{"formula": "MgScCuPt", "sg": "P4mm", "xc": "PBEsol", "enthalpy of formation [eV per atom]": -0.61}
{"formula": "NaAlSe2", "sg": "I-42d", "xc": "LDA", "remark": "doubtful: it includes the strain energy of another functional's geometry", "enthalpy of formation [eV per atom]": -1.01}